When CsIrSe$_2$ (P6$_3$/mmc) is calculated with HSE06 hybrid DFT, the elastic stiffness coefficient c$_{13}$ is 33.46 GPa, the elastic stiffness coefficient c$_{33}$ is 79.75 GPa, the elastic stiffness coefficient c$_{44}$ is 28.56 GPa, the ν$_H$ is 0.261, the longitudinal wave velocity of the polycrystalline aggregate is 3.710 km/s and the speed of sound (shear waves, polycrystal) is 2.109 km/s.

When VNb$_2$Pt (P4$_2$/mmc) is calculated with MS1 (remark: doubtful: it includes the strain energy of another functional's geometry), the formation energy from the elements is -0.47 eV/atom.